First-principles data

Formula  Space group  Theory  Bulk modulus [GPa]
TaIrAl  Imma  DFT (PBEsol)  244
LuInSi₂O₇  C2  DFT (r2SCAN)  161
CuHg₂InTe₄ (copper mercury indium telluride)  Cm  DFT (r2SCAN)  42
ScZrIn intermetallic  I4mm  DFT (r2SCAN)  83
Ta₅NbN₆ (tantalum niobium nitride)  P-62m  DFT (PBEsol)  360
Sc₄C₂SbAs  P-6m2  DFT (PBEsol)  111
Ti₆PdAu intermetallic  Pm-3  EAM (force field)  110
Sr₂CdAsSb  Cmc2₁  DFT (PBEsol)  40
KDyTe2  R-3m  DFT (PBEsol)  28
CaLaPdAu intermetallic  F-43m  MACE-MPA-0 (machine-learned potential)  57
In₄AlN₅ (indium aluminum nitride)  I-4m2  DFT (PBEsol)  147
GeBi₂Se₄  R-3m  rVV10  40
IrGe (iridium germanide)  P2₁3  MACE-MPA-0 (machine-learned potential)  214
VWRhNi intermetallic  Pmmm  DFT (r2SCAN)  270
Cu2CdGeS3Te  Cm  PET-OMat-S (machine-learned potential)  60
MgZrGa₆ intermetallic  P4/mmm  MACE-MPA-0 (machine-learned potential)  74
MgZn₅S₅Se  Cm  DFT (PBEsol)  72
KGdPo₂  P6₃/mmc  DFT (r2SCAN)  26
MnFeAl3  Cmcm  DFT (PBEsol)  156
half-Heusler TiIrAs  F-43m  MACE-MPA-0 (machine-learned potential)  195
GaAsS₄  I-4  DFT (PBEsol)  20
Nb₄CN₃  Cmm2  PET-OMat-S (machine-learned potential)  298
Rb2InGaS4  P2/m  SevenNet-l3i5 (machine-learned potential)  47
In3GaP3Sb  Pmm2  DFT (PBEsol)  61